Crystal & System & Functional & Remark & Result \\
\hline
gas-phase reaction InH3(SMe2) → InH3 + Me2S & - & CCSD(T)//PBE0-D3(BJ) & - & bond dissociation enthalpy, ΔH_298 64.9 kJ mol⁻¹ \\
4L MoS$_{2}$ (AbA/BcB/AbA/BcB) & bottom-up stacking notation, uppercase anions, clamped-ion calculation with symmetric dual-gate doping and 300 K carriers, vacuum potentials extrapolated to the plane halfway between the outermost atoms and taken as top minus bottom & rev-vdW-DF2 with spin-orbit coupling & the same calculation in r2SCAN+rVV10 missed its lab check & potential step at an electron density of 3×10¹³ cm⁻² -32.4 mV \\
a-In–Ga–Zn–O with cation ratio In:Ga:Zn = 2:1:2 & Zn atom (bonded to 4 O; to 5 O without the defect; 2.30 Å from the defect) at an O vacancy holding two H (charge +2; as one H on metal and a hydroxyl; the missing O was bonded to 3 In and 1 Ga; nearest metals Ga at 1.8 Å, In at 2.3 Å, In at 2.5 Å, In at 2.5 Å and Ga at 3.6 Å) & r2SCAN & not checked against measurements; a learned potential made the glass; without the cell's charged background, about 0.2 eV higher per unit of positive charge; with the core hole its sign may differ & initial-state Zn 1s core-level binding energy shift relative to the Zn average in the defect-free film 0.39 eV; defect-induced initial-state shift in the Zn 1s binding energy of the same atom 0.43 eV \\
hydroxylated α-Al2O3(0001), with 15.3 bridging OH per nm², after adsorbing 4.4 HCl per nm² & 1.37 nm² cell & r²SCAN+rVV10 & - & E$_{VBM}$ − E$_{vac}$ for the upper half of the slab -8.29 eV; LUMO level of the upper half of the slab relative to vacuum -1.98 eV \\